DFT results

Within r2SCAN, the scandium aluminum nitride Sc4AlN5 [R-3m] is found to have an enthalpy of formation of -2.02 eV/atom.

Within PBEsol, RuBi2FeO6 [R3] is found to have an enthalpy of formation of -1.15 eV/atom.

Within PBEsol, V2GaO4 [Fd-3m] (remark: doubtful: it includes the strain energy of another functional's geometry) is found to have an enthalpy of formation of -2.07 eV/atom.

Within PBEsol, Bi2Sb2P3Br3 [Cm] is found to have an enthalpy of formation of -0.01 eV/atom.

Within SevenNet-l3i5 (machine-learned potential), Rb3NbO8 [I-42m] is found to have an enthalpy of formation of -1.35 eV/atom.

Sn4SiGe5 [Imm2] was studied in r2SCAN, where its enthalpy of formation equals 0.08 eV/atom.

Within r2SCAN, the Cu-In-Bi compound Cu4InBi [P-6m2] is found to have an enthalpy of formation of 0.27 eV/atom.

Within PBE, TiSi4C5 [R3m] (remark: doubtful: it includes the strain energy of another functional's geometry) is found to have an enthalpy of formation of -0.18 eV/atom.

Within LDA, SbInSe2Te [R3m] (remark: doubtful: it includes the strain energy of another functional's geometry) is found to have an enthalpy of formation of -0.28 eV/atom.

In2GaN2Sb [Imm2] was studied in PET-OMat-S (machine-learned potential), where its enthalpy of formation equals 0.07 eV/atom.

A sheet of lead iodide PbI2 was studied in PBE+D3, where its enthalpy of formation equals -0.87 eV/atom.

Within PBE, HfZrGeTiO8 [I-4] is found to have an enthalpy of formation of -2.93 eV/atom.

Within PBE+U, the manganese iron tungsten oxide MnFeW2O8 [C2/m] is found to have an enthalpy of formation of -2.04 eV/atom.

Within LDA, the Au-In-Sn compound AuInSn [Cm] is found to have an enthalpy of formation of -0.09 eV/atom.

Within PBE+U, the potassium calcium nickel fluoride K3CaNi2F9 [P4/mmm] is found to have an enthalpy of formation of -3.00 eV/atom.

Cs3RbLi2In2Cl12 [R3m] was studied in r2SCAN, where its enthalpy of formation equals -1.94 eV/atom.

the manganese platinum cobalt antimonide Mn3PtCo2Sb3 [P3m1] was studied in LDA (remark: doubtful: it includes the strain energy of another functional's geometry), where its enthalpy of formation equals 0.05 eV/atom.

Within optB88-vdW, the strontium hafnium tin oxide Sr2HfSnO6 [I4/m] is found to have an enthalpy of formation of -3.16 eV/atom.

Within LDA, the Mn-Fe-Pd-Ni compound MnFePdNi9 [Amm2] (remark: doubtful: it includes the strain energy of another functional's geometry) is found to have an enthalpy of formation of 0.00 eV/atom.

the Ce-Pt-Ga compound CePtGa3 [I-4m2] was studied in PBEsol, where its enthalpy of formation equals -0.69 eV/atom.

the Ti-W-Ni compound TiWNi2 [P4/mmm] was studied in MACE-MPA-0 (machine-learned potential), where its enthalpy of formation equals -0.09 eV/atom.

Within PBE, Ru2BSb [P2_1] is found to have an enthalpy of formation of 0.18 eV/atom.

Within MACE-MPA-0 (machine-learned potential), CaMg4Y [F-43m] is found to have an enthalpy of formation of -0.08 eV/atom.

Mo3Co3Ge2Si [P-6] was studied in LDA, where its enthalpy of formation equals -0.27 eV/atom.